CuF$_{3}$ [C2/m, #12] / PBE0 / calculated band gap 4.30 eV
PbSe2 [I4/mcm], -1.5% uniaxial strain along [100] / PBEsol / calculated band gap 0.00 eV